crystal & system & functional & remark & Δ$_{r}$E for separately adsorbed species [eV] \\
\hline
H$_{2}$O* dissociation to OH* and H* on Rh(111) with 1.9 preadsorbed methylcyclopentadienyl groups per nm² & 1.57 nm² cell & optB88-vdW//rev-vdW-DF2 & not checked against measurements & -0.04 \\
reaction Al(iPr-amd)Cl* → Al(iPr-amd)* + Cl* on Al-terminated NiAl(100) & iPr-amd: N,N'-diisopropylacetamidinate & optB88-vdW//rev-vdW-DF2 & this method puts whole depositions too far uphill & 0.14 \\
*CH$_{3}$CCH + *O → *CH$_{2}$CCH + *OH on Ir(100) & - & r²SCAN+rVV10//rev-vdW-DF2 & not checked against measurements & -0.30 \\
the reaction RuCl2(CO)3* + Al* → RuCl(CO)3* + AlCl* on Al/Ru-terminated RuAl(110) & - & rev-vdW-DF2 & this method puts whole depositions too far uphill & -1.09 \\